Computed values

formula, space group, case, theory, remark, E_form [eV]
VTaTi₂Si₄, Pmm2, "neutral antisite Ta on the vanadium sublattice (Ta_V), 32-atom cell, from the pure elements", DFT-PBE, -, 0.0
rutile-type ZrO₂, -, "neutral O vacancy (V_O), 24-atom cell, O-rich", DFT-PBE, -, 6.7
TiNbCN, R3m, "neutral C vacancy, 28-atom cell, from the pure elements", DFT-PBEsol, -, 0.9
Ba2NbSnO6, P4/mmm, "neutral Ba vacancy, 30-atom cell, from the pure elements", DFT-PBE, -, 2.8
WAs₂, C2/m, "neutral W vacancy (V_W), 36-atom cell, As-rich", DFT-r2SCAN, doubtful: it includes the strain energy of another functional's geometry, 0.6
Nb₃TaC₄, Pm-3m, "neutral Nb vacancy (V_Nb), 32-atom cell, from the pure elements", SevenNet-0 (machine-learned potential), -, 3.5
L10 PdPt, -, "neutral antisite Pt on the Pd sublattice (Pt_Pd), under -0.75% of biaxial strain in the (001) plane, 32-atom cell, Pt-rich", DFT-PBE, -, 0.0
trigonal Se, -, "neutral Se interstitial (Seᵢ), 27-atom cell, from the pure elements", PBE+D3(BJ), doubtful, 2.1
ZrHf₃O₈, Pmm2, "neutral antisite Zr on the Hf sublattice (Zr_Hf) (site 1 of 2), 48-atom cell, from the pure elements", MACE-MPA-0 (machine-learned potential), -, 0.6
BiSb₃Se₃Te₃, Cm, "neutral Sb vacancy (V_Sb) (site 1 of 3), 30-atom cell, from the pure elements", PBE+D3(BJ), -, 2.1
Zn2SeTe, R3m, "neutral Te-on-Se antisite, under +0.5% of biaxial strain in the (0001) plane ({111} on the underlying cubic axes), 28-atom cell, from the pure elements", DFT-r2SCAN, doubtful: it includes the strain energy of another functional's geometry, 0.5
Na2NiO2, Immm, "neutral Ni vacancy, 35-atom cell, from the pure elements", r2SCAN+rVV10, doubtful: it includes the strain energy of another functional's geometry, 3.3
VW2NbS8, Pmm2, "neutral V-on-W antisite (site 2 of 2), 24-atom cell, from the pure elements", DFT-PBE, doubtful: it includes the strain energy of another functional's geometry, -0.1
PtBaP, P2₁3, "neutral Pt vacancy (V_Pt), 24-atom cell, from the pure elements", DFT-PBE, doubtful: it includes the strain energy of another functional's geometry, 1.9
TaSi₄C₅, P3m1, "neutral antisite C on the Si sublattice (C_Si) (site 3 of 4), 40-atom cell, from the pure elements", SevenNet-l3i5 (machine-learned potential), -, 4.4
TeSe5, P1, "neutral Se vacancy (site 2 of 5), 30-atom cell, Te-rich", PBEsol+D3(BJ), doubtful: it includes the strain energy of another functional's geometry, 1.6